Computed values

a Ge dangling bond (backed by three Ge) near the interface of GeO2 on Ge(001), 0.9 Å into the Ge from interface 1, total charge 0, reaction: Ge-F + H2O → Ge-OH + HF by HSE06 hybrid DFT (remark: one path at one site in one model; an end point may not be fully relaxed; not checked against measurements) → E(initial) w.r.t. isolated passivated site (q = 0) + gas-phase H$_{2}$O -0.08 eV, relative energy of the final state (zero = neutral passivated site alone + H$_{2}$O gas) 0.02 eV
dangling bond of N3≡Ga• type near the SiO$_{2}$ interface with both polar faces of Al$_{0.25}$Ga$_{0.75}$N, 0.6 Å into the Al0.25Ga0.75N from interface 1, the metal face, (0001), of Al0.25Ga0.75N against SiO2, total charge 0, reaction: among the atoms of Ga-Cl + H2O, a step that breaks Al-Cl and forms Al-O by RPBE (remark: one path at one site in one model; may include a change elsewhere in the stack; the reactants have a lower arrangement; not checked against measurements) → E(initial) w.r.t. isolated passivated site (q = 0) + gas-phase H$_{2}$O 0.74 eV